Within PBE0-D3(BJ)//ωB97X-D3(BJ), gaseous Al2Cl6 (name: aluminium trichloride dimer) (remark: not checked against measurements) is found to have an adiabatic electron affinity (AEA) for forming the rearranged anion of 1.77 eV and a vertical detachment energy of the rearranged negative ion of 4.89 eV.
The reaction Hf-O + H2O → Hf-OH + H-O of one molecule with one Hf-O bond in non-crystalline HfSiO4 (for cleavage of one typical Hf–O bond of length 1.98 Å, Hf center bound to 6 O, departing O bound to 1 Si and 1 Hf, Hf–O–Si angle 134°) was studied in rev-vdW-DF2 on r2SCAN+rVV10 geometries (remark: not checked against measurements; a learned potential made the glass; other bonds change too; the search is unsure in glasses with a metal), where its reactant complex energy with respect to the isolated molecule and the empty glass equals -1.07 eV.
wurtzite AlN co-doped with Ca (8.33% of cation sites) and Hf (8.33% of cation sites) (zero stress, single Al40Ca4Hf4N48 SQS, monodomain state) was studied in r2SCAN+rVV10 (remark: not checked against measurements), where its e33 piezoelectric coefficient equals 1.73 C m⁻², its e31 piezoelectric coefficient equals -0.65 C m⁻², its e15 piezoelectric coefficient equals -0.35 C m⁻² and its e31,f equals -1.35 C m⁻².
CH2NH adsorbed on Sc/Si-terminated ScSi(010) (axes c < a < b) was studied in r2SCAN+rVV10//rev-vdW-DF2 (remark: the same calculation in rev-vdW-DF2 missed its lab check), where its adsorption energy (negative values indicate binding) equals -1.88 eV and its reaction energy to form it from the gases CH4, NH3 and H2 equals 0.81 eV.